compound  symmetry  system  functional  result
MnCo₃  Pmmn  -  G₀W₀@PBEsol  inelastic lifetime τ of 2 eV electrons from PBEsol-based G0W0 2.9 fs; PBEsol+G₀W₀ inelastic mean free path (IMFP) of 2 eV electrons 0.7 nm; PBEsol+G₀W₀ inelastic mean free path (IMFP) of 5 eV electrons 1.0 nm; G0W0/PBEsol hot-hole lifetime at 2 eV 2.0 fs; hole IMFP at 2 eV from PBEsol-based G0W0 0.3 nm; majority-to-minority electron IMFP ratio λ↑/λ↓ at 2 eV from G₀W₀ with a PBEsol starting point 27.2
BiIn₄Te₃  I4/mmm  start: PBEsol  G₀W₀@PBEsol  inelastic lifetime τ of 2 eV electrons from PBEsol-based G0W0 13.0 fs; PBEsol+G₀W₀ inelastic mean free path (IMFP) of 2 eV electrons 10.1 nm; G0W0/PBEsol hot-hole lifetime at 2 eV 7.1 fs; hole IMFP at 2 eV from PBEsol-based G0W0 4.7 nm; PBEsol+G₀W₀ inelastic mean free path (IMFP) of 5 eV electrons 2.2 nm
ScHf₃N₄  Pm3̄m  start: PBEsol  G₀W₀@PBEsol  inelastic lifetime τ of 2 eV electrons from PBEsol-based G0W0 7.2 fs; PBEsol+G₀W₀ inelastic mean free path (IMFP) of 2 eV electrons 6.2 nm; G0W0/PBEsol hot-hole lifetime at 2 eV 7.6 fs; hole IMFP at 2 eV from PBEsol-based G0W0 6.8 nm; PBEsol+G₀W₀ inelastic mean free path (IMFP) of 5 eV electrons 1.1 nm
Ti₂TaGe₂  P4/mbm  start: PBEsol  G₀W₀@PBEsol  inelastic lifetime τ of 2 eV electrons from PBEsol-based G0W0 6.8 fs; PBEsol+G₀W₀ inelastic mean free path (IMFP) of 2 eV electrons 1.3 nm; G0W0/PBEsol hot-hole lifetime at 2 eV 5.8 fs; hole IMFP at 2 eV from PBEsol-based G0W0 1.7 nm; PBEsol+G₀W₀ inelastic mean free path (IMFP) of 5 eV electrons 0.4 nm
CoPd3  Pm-3m  -  G₀W₀@PBEsol  inelastic lifetime τ of 2 eV electrons from PBEsol-based G0W0 3.2 fs; PBEsol+G₀W₀ inelastic mean free path (IMFP) of 2 eV electrons 3.5 nm; PBEsol+G₀W₀ inelastic mean free path (IMFP) of 5 eV electrons 2.0 nm; G0W0/PBEsol hot-hole lifetime at 2 eV 1.9 fs; hole IMFP at 2 eV from PBEsol-based G0W0 0.6 nm; majority-to-minority electron IMFP ratio λ↑/λ↓ at 2 eV from G₀W₀ with a PBEsol starting point 4.9
Ni₃Zn  I4/mmm  -  G₀W₀@PBEsol  inelastic lifetime τ of 2 eV electrons from PBEsol-based G0W0 4.9 fs; PBEsol+G₀W₀ inelastic mean free path (IMFP) of 2 eV electrons 5.5 nm; PBEsol+G₀W₀ inelastic mean free path (IMFP) of 5 eV electrons 1.5 nm; G0W0/PBEsol hot-hole lifetime at 2 eV 1.4 fs; hole IMFP at 2 eV from PBEsol-based G0W0 0.2 nm; majority-to-minority electron IMFP ratio λ↑/λ↓ at 2 eV from G₀W₀ with a PBEsol starting point 2.24
Fe₂Ir  Cmcm  -  G₀W₀@PBEsol  inelastic lifetime τ of 2 eV electrons from PBEsol-based G0W0 2.5 fs; PBEsol+G₀W₀ inelastic mean free path (IMFP) of 2 eV electrons 1.1 nm; PBEsol+G₀W₀ inelastic mean free path (IMFP) of 5 eV electrons 1.2 nm; G0W0/PBEsol hot-hole lifetime at 2 eV 3.7 fs; hole IMFP at 2 eV from PBEsol-based G0W0 0.7 nm; majority-to-minority electron IMFP ratio λ↑/λ↓ at 2 eV from G₀W₀ with a PBEsol starting point 10.9
ZrTe₂  P3̄m1  start: PBEsol  G₀W₀@PBEsol  inelastic lifetime τ of 2 eV electrons from PBEsol-based G0W0 4.7 fs; PBEsol+G₀W₀ inelastic mean free path (IMFP) of 2 eV electrons 1.7 nm; G0W0/PBEsol hot-hole lifetime at 2 eV 6.3 fs; hole IMFP at 2 eV from PBEsol-based G0W0 2.29 nm; PBEsol+G₀W₀ inelastic mean free path (IMFP) of 5 eV electrons 1.5 nm